Within DSH, C18H8Se4 [P21/c, No. 14] is found to have a calculated direct band gap of 3.387 eV.

Within PBEsol, Fe3ZnCd2 [P4/mmm] is found to have a mass density of 8.947 g cm⁻³, a mean nearest-neighbour (NN) spacing of 2.631 Å, an a of 2.712 Å and an average Zn-site bond length (12 nearest neighbors) of 2.604 Å.